Computed values

PtIn7As8S32 in C2 | r²SCAN+rVV10 | modulus of rigidity (G): 12 GPa | Young modulus: 31 GPa
C14 MgIr2 | r2SCAN | modulus of rigidity (G): 63 GPa | Young modulus: 173 GPa